DFT results

When Zn3Cd2In2S8 in F222 (-3.6% biaxial strain in the (001) plane) is calculated with PET-OMat-S+D3(BJ) (machine-learned potential), the volume is 22 Å^3/atom.